Computed values

Ti7Si (space group Im-3m) | r²SCAN | density 4.52 g/cm³ | energy above competing phases 115 meV/atom | cohesive energy 4.84 eV/atom | states at Fermi level 0.80 per eV per atom